DFT results

With r2SCAN, we obtain for Sc3Ir4Zn (R-3m) a color coordinate L* of 77, a CIELAB a* (+ red, − green) of 1, a yellowness (b*) of 14 and a C* of 14.

Calculations on Li₈SrCd₄ (I4/mmm) with r2SCAN yield an unscreened free-carrier plasma energy ħω_p of 5.40 eV, a minimum principal-axis bare plasma energy ħω_p,min of 4.58 eV, a ħω of the lowest plasmon of 8.17 eV, a −Re(ε)/Im(ε) at a wavelength of 633 nm of 2.0, a fraction of incident sunlight absorbed by an opaque specimen of 23 % and a daylight transmittance of a 10 nm film of 49 %.